Calculated properties

When Cd2SSe (P4/nmm) is calculated with LDA (remark: doubtful), the density of states within about 0.2 eV of the Fermi level is 0.123 states/eV per atom. We ran HSE06@PBE on a two-dimensional structure of ZrHfSiGeTe8 and found that its computed band gap is 1.36 eV.